Calculated properties

crystal  space group  theory  result
C16H14Cl2Cu2N2O2  P2_1/c  r2SCAN+rVV10  shortest H–C bond length 1.08 Å; shortest C–O bond length 1.23 Å; shortest N–C bond length 1.34 Å; shortest N–Cu bond length 1.96 Å; shortest Cu–Cl bond length 2.31 Å
SrCaAg  C2/m  r2SCAN  NN Ag–Ag separation 2.97 Å; shortest Ca–Ag bond length 3.12 Å; shortest Sr–Ag bond length 3.34 Å
Sc2Mg  Cmcm  r2SCAN  shortest Sc–Mg bond length 3.17 Å
Sc2Zr2BiSb  I4mm  r2SCAN  shortest Sc–Sb bond length 2.95 Å; NN Zr–Zr separation 2.97 Å; shortest Sc–Bi bond length 3.00 Å
C16H18OS  P-1  r2SCAN+rVV10  shortest C–H bond length 1.08 Å; NN C–C separation 1.39 Å; shortest O–S bond length 1.51 Å
Sr4AgSn8  Pmm2  r2SCAN  shortest Ag–Sn bond length 2.73 Å; NN Sn–Sn separation 2.81 Å; shortest Sr–Ag bond length 3.39 Å; shortest Sr–Sn bond length 3.43 Å
Ca2Ir3Ge5  Ibam  r2SCAN  shortest Ir–Ge bond length 2.39 Å; shortest Ca–Ge bond length 3.02 Å
Ba(H2PO2)2  Ccce  r2SCAN+rVV10  shortest H–P bond length 1.41 Å; shortest P–O bond length 1.52 Å; shortest Ba–O bond length 2.77 Å
YbMg2Cu9  P6_3/mmc  r2SCAN  NN Cu–Cu separation 2.45 Å; shortest Mg–Cu bond length 2.87 Å; shortest Yb–Cu bond length 2.87 Å
Ca2Au15Sb2  R-3m  r2SCAN  NN Au–Au separation 2.75 Å; NN Sb–Sb separation 2.92 Å; shortest Ca–Au bond length 3.23 Å
Zr3TiRu4  Pmmm  r2SCAN  shortest Ti–Ru bond length 2.71 Å; shortest Zr–Ru bond length 2.74 Å
Li4BaCu3F12  Im-3  r2SCAN  shortest Cu–F bond length 1.90 Å; shortest Li–F bond length 2.03 Å; shortest Ba–F bond length 2.73 Å
Y5CS4  I4/mmm  r2SCAN  shortest Y–C bond length 2.39 Å; shortest Y–S bond length 2.73 Å
RbCdVF6  Imma  r2SCAN+U  shortest V–F bond length 1.91 Å; shortest Cd–F bond length 2.15 Å; shortest Rb–F bond length 2.89 Å
Y2IrZn16  R3m  r2SCAN  NN Zn–Zn separation 2.52 Å; shortest Ir–Zn bond length 2.60 Å; shortest Y–Ir bond length 2.97 Å; shortest Y–Zn bond length 3.08 Å
SrP2O6  P2_1/c  r2SCAN  shortest P–O bond length 1.47 Å; shortest Sr–O bond length 2.44 Å
ZrMn6Ge6  P6/mmm  r2SCAN  shortest Mn–Ge bond length 2.51 Å; NN Ge–Ge separation 2.62 Å; shortest Zr–Ge bond length 2.76 Å
Li2CeUF8  I-4  r2SCAN+U  shortest Li–F bond length 1.89 Å; shortest Ce–F bond length 2.38 Å; shortest U–F bond length 2.39 Å
Hf3Fe2Zn  P4/mmm  r2SCAN  shortest Hf–Fe bond length 2.70 Å; shortest Hf–Zn bond length 2.85 Å
FrGdS2  R-3m  r2SCAN+rVV10  shortest Gd–S bond length 2.80 Å; shortest Fr–S bond length 3.54 Å
CsNaSnI6  P312  r2SCAN+rVV10  shortest Sn–I bond length 2.88 Å; shortest Na–I bond length 3.13 Å; shortest Cs–I bond length 3.77 Å
LaMg2CrN4  Pmn2_1  r2SCAN  shortest Cr–N bond length 1.78 Å; shortest Mg–N bond length 2.07 Å; shortest La–N bond length 2.37 Å
Y3Fe  Cmcm  r2SCAN  shortest Y–Fe bond length 2.87 Å
LaRhAs2  R-3m  r2SCAN  shortest Rh–As bond length 2.57 Å; shortest La–As bond length 2.99 Å
K(H2SO4)(HSO4)  P2_1/c  r2SCAN  shortest H–O bond length 0.99 Å; shortest S–O bond length 1.43 Å; shortest K–O bond length 2.79 Å
AuTeSe4  C2/m  r2SCAN+rVV10  NN Se–Se separation 2.41 Å; shortest Au–Se bond length 2.60 Å; shortest Te–Se bond length 2.82 Å
MnRh4Zn2Ge  P4/mmm  r2SCAN  shortest Rh–Ge bond length 2.57 Å; shortest Rh–Zn bond length 2.57 Å; shortest Mn–Rh bond length 2.63 Å
NaMg2GaS4  I-42m  r2SCAN  shortest Ga–S bond length 2.28 Å; shortest Mg–S bond length 2.46 Å; shortest Na–S bond length 2.71 Å
NbIrZn  Cmcm  r2SCAN  NN Zn–Zn separation 2.56 Å; shortest Nb–Ir bond length 2.63 Å
CaCoP  C2/m  r2SCAN  shortest Co–P bond length 2.12 Å; shortest Ca–Co bond length 2.92 Å
MnPd14Ag  P4/mmm  r2SCAN  NN Pd–Pd separation 2.74 Å; shortest Mn–Pd bond length 2.76 Å; shortest Pd–Ag bond length 2.77 Å
V4Cr3Al  P4/mmm  r2SCAN  shortest V–Cr bond length 2.52 Å; shortest V–Al bond length 2.61 Å